Calculated properties

1. methylated amorphous SiO2 with 2.8 Si-CH3/nm² and 1.4 OH/nm² (model of SiOCH), reaction C4H7O2* + H* → nPrCOOH at a full inhibitor layer of butanoic acid (bound by nPrCOOH + OH* → C4H7O2* + H2O; 0.7 per nm²), 1.45 nm² supercell: r²SCAN+rVV10 (remark: one patch of a glass that a learned potential made; the saddle may be that of another motion; the slab may have a lower form) H-O distance at the transition state (a bond that the reaction forms) 4.44 Å, O-Si distance at the transition state (a bond that the reaction forms) 3.84 Å, O-H distance at the transition state (a bond that the reaction breaks) 0.97 Å, O-Si distance at the transition state (a bond that the reaction breaks) 1.94 Å, lower bound on the transition state's imaginary frequency 110 cm-1, zero-point correction to the activation barrier -0.01 eV